Computed values

amorphous In-Zn-O with In:Zn = 1:2, Zn atom (bonded to 4 O; 2.63 Å from the defect) at interstitial H (charge -1; as H on metal; nearest metals Zn at 1.7 Å, Zn at 1.7 Å, Zn at 2.6 Å, Zn at 2.7 Å and Zn at 2.9 Å) / DFT (r2SCAN) (remark: not checked against measurements; a learned potential made the glass; usually not the lowest form at this charge; includes a lasting rearrangement of the glass; without the cell's charged background, about 0.2 eV higher per unit of positive charge; with the core hole its sign may differ) / initial-state Zn 1s core-level binding energy shift relative to the Zn average in the defect-free film -0.31 eV / initial-state contribution to the Zn 1s binding energy shift, referenced to the same atom with no defect present -0.39 eV